The reaction N-AlMe(OiPr)* + H → N-AlMe(OCMe2)* + H2 (hydrogen abstraction by a radical; following N-H* + AlMe2(OiPr) → N-AlMe(OiPr)* + CH4; the grafted Al is bonded to one N and one NH2 of the surface) on AlN(10-10), with one NH2 on each top Al and one H on each top N (0.93 nm² cell) was studied in HSE06-D3(BJ)//r²SCAN+rVV10 (remark: not checked against measurements), where its reaction energy (from the separated reactants to the separated products) equals -0.48 eV, its reaction energy (from the separated reactants to the adsorbed products, before desorption) equals -0.56 eV and its desorption energy of the gaseous product equals 0.08 eV. Within HSE06 on r²SCAN geometries, an O atom (bonded to 2 In, 1 Ga and 1 Zn; to 1 In, 1 Ga and 1 Zn without the defect; 3.49 Å from the defect) at interstitial H (charge +1; as a hydroxyl; nearest metals Ga at 2.4 Å, Ga at 2.7 Å, In at 2.8 Å, Ga at 3.1 Å and Ga at 3.4 Å) in a-InGaZnO (In:Ga:Zn = 3:2:1) (remark: such values missed their lab check; a learned potential made the glass) is found to have a quadrupole coupling C_Q of ¹⁷O of -3.37 MHz. The band of the symmetric Ge-H stretch of GeH2 bonded to Ge and Si (one mode per cell) at the reacting site after the step Ge2H6(g) → Ge2H5* + H* (at neighbouring atoms of two dimers in one row (bare Si and bare Si)) on clean, 2×1-reconstructed (001) face of silicon (2.4 nm² per periodic cell) was studied in rev-vdW-DF2 (remark: the product may have lower forms), where its harmonic wavenumber equals 2036 cm-1. Within RPBE//rev-vdW-DF2, the CH3C(CH)N* fragmentation step giving CH3CN* + CH* on an Mo(110) slab (remark: not checked against measurements) is found to have a reaction energy (each species adsorbed separately) of -0.64 eV.